Simulation summary

formula	symmetry	case	theory	remark	result
D022 TaAl3	I4/mmm	Ni substituting for Ta, 1 in 9	AM05	-	electronic DOS in a window of about ±0.4 eV centered on the Fermi energy 0.233 states/eV per atom
Cs2CaCd2S4(010) slab	C2/m, #12	8.4 Å thick film	DFT (LDA)	doubtful: it includes the strain energy of another functional's geometry	surface energy 0.58 J m⁻²
TiGeO4(100) slab	C2/m, #12	9.3 Å thick film	DFT-PBEsol	-	surface energy 1.24 J m⁻²
Zn3CoF8	C2/m, #12	-	MACE-MPA-0 (machine-learned potential)	-	volume 12.3 Å3/atom
hP12-tungsten diboride	-	Ta atom occupying a W lattice site, sublattice concentration 1/16	DFT-r2SCAN	-	ΔE_sub -1.17 eV
HfCu8In3	P1	neutral Cu-on-In antisite (next to 12 Cu and 4 In), 36-atom cell	HLE17	-	electronic DOS in a window of about ±0.4 eV centered on the Fermi energy 0.284 states/eV per atom
PdNb2S6	C2/m	P substituting for S (site 1 of 3), 1 in 18	DFT-r2SCAN	-	electronic DOS in a window of about ±0.4 eV centered on the Fermi energy 0.164 states/eV per atom
ZnMn2SnO6	R3, #146	P atom occupying an O lattice site (3-fold site), sublattice concentration 1/24	DFT-PBEsol	-	total spin moment per cell 31 μB; largest local magnetic moment (spin contribution) 3.794 μB
MgNiPd3Ag4	Imm2, #44	-	DFT-r2SCAN	doubtful: a missing or small moment may come from starting with too little spin, or none	ΔHf -0.10 eV atom⁻¹
beta-lead(IV) oxide(100) slab	P42/mnm, #136	12.5 Å thick film	LDA (VWN)	doubtful: it includes the strain energy of another functional's geometry	surface energy 1.06 J m⁻²
Mg2SeI2	-	Te substituting for Se in a sheet, 1 in 7	DFT-HSE06	-	ΔE_sub 0.87 eV
m-lanthanum orthovanadate	-	In atom occupying a vanadium lattice site, sublattice concentration 1/4	DFT-r2SCAN	-	ΔE_sub 8.90 eV
η-AuSn4	Ccce	(010) surface, 17.6 Å film	r²SCAN+rVV10+SOC	-	electron work function 4.21 eV
Hg2NbF6	P-31m	-	DFT-r2SCAN	-	lattice parameter along the a axis 4.981 Å; cell length c 7.000 Å
MgVO3	Cmcm, #63	As atom occupying a vanadium lattice site, sublattice concentration 1/6	HSEsol	-	computed HOMO-LUMO gap 1.766 eV; total spin moment per cell 4 μB; largest local magnetic moment (spin contribution) 0.774 μB
BaSr2CaO4	P4/mmm, #123	-	DFT-PBEsol	-	volume 17.3 Å3/atom
monostrontium ruthenate	C2221, #20	-	HSEsol	-	electronic DOS in a window of about ±0.4 eV centered on the Fermi energy 0.383 states/eV per atom
Cd5HgS3Te3	Cm, #8	-	Stillinger-Weber (force field)	-	volume 29.1 Å3/atom
TiGaF6	R-3, #148	Sn atom occupying a Ti lattice site, sublattice concentration 1/4	TM	doubtful: it includes the strain energy of another functional's geometry	ΔE_sub 3.27 eV
TaNi3(0001) slab	R-3m, #166	19.2 Å thick film	DFT-HSE06	-	electronic DOS in a window of about ±0.2 eV centered on the Fermi energy 0.258 states/eV per atom
La5Ru3Ga2	I213, #199	Zn atom occupying a Ga lattice site, sublattice concentration 1/8	DFT-r2SCAN	doubtful	total spin moment per cell 0.995 μB
Mg4PdZn2	R-3m	(0001) surface, 21.6 Å film	DFT (LDA)	doubtful: it includes the strain energy of another functional's geometry	surface energy 0.84 J m⁻²
Cs2GeCl4Br2	I4/mmm	-	SCAN+rVV10	doubtful: it includes the strain energy of another functional's geometry	ΔHf -1.62 eV atom⁻¹
Ag2HgGeS4	I-42m, #121	P atom occupying a S lattice site, sublattice concentration 1/16	DFT-HSE06	doubtful	computed maximum gap around the Fermi energy 0.668 eV